In2NP [R3m], on the lattice of In2NAs by DFT (PBE) => electronic density of states near the Fermi level (within about 0.2 eV) 0.149 states/eV per atom
Br1 Li1 [F-43m] by PBE+D3(BJ) => v_t (polycrystal) 1.429 km/s, θ_D from elastic constants 165.2 K [expt.: Br1 Li1 (Fm-3m): Debye temperature 340 K (from measurements near half the Debye temperature); Br1 Li1 (rock salt, Fm-3m): transverse speed of sound 2.059 km/s (300 K, Hill average of single-crystal elastic constants, ultrasonic pulse)]
In2AlPSb2 [I-4m2] by DFT-LDA (remark: without LO-TO splitting) => highest optical phonon frequency at Γ 333 cm⁻¹
Cl6 Cs1 K1 Te1 [F-43m], under biaxial strain of +3% in the (111) plane by r²SCAN+D3(BJ) => hole conductivity effective mass (directional harmonic mean) 2.518 mₑ
F2 Ge1 [Pnma] by PBEsol+D3(BJ) => computed smallest valence-to-conduction band gap at the same k-point 4.307 eV
Zr2CoCu [Pm], +1.5% uniaxial strain along [001], other dimensions held by DFT (PBEsol) => electronic density of states near the Fermi level (within about 0.2 eV) 0.913 states/eV per atom, average band velocity magnitude at E_F 2.238 10⁵ m/s
Bi1 Ga1 Ge3 Te6 [R3m], under biaxial strain of +1.2% in the (0001) plane by vdW-DF-cx => computed band gap E_g 0.00 eV
Br2 Cl1 I1 In2 Tl2 [P4mm], uniaxial [110] strain of -3.6% by PET-OMAD-S (machine-learned potential) => mean atomic volume 30.0 Å³ per atom
La2 O6 Ti1 Zn1 [R-3] by DFT-LDA (remark: doubtful) => hole conductivity effective mass (directional harmonic mean) 0.921 mₑ
Hf3 Nb2 [P3m1] by DFT (PBEsol) => electronic density of states near the Fermi level (within about 0.2 eV) 1.339 states/eV per atom
Al1 B1 Ga4 N6 [P3m1] by DFT (PBEsol) => electron effective mass m* 0.26 mₑ
LiCuIn2Te4 [I-4], +1% biaxial strain in the (001) plane by DFT (PBEsol) => hole conductivity effective mass (directional harmonic mean) 0.203 mₑ, energy relative to the unstrained structure 0.827 meV/atom, mean in-plane normal stress in the tension-positive convention 0.425 GPa